{"compound": "(100) monoclinic CdZrSn5O13 surface", "space_group": "C2/m", "method": "DFT-r2SCAN", "surface energy [J m⁻²]": 1.31}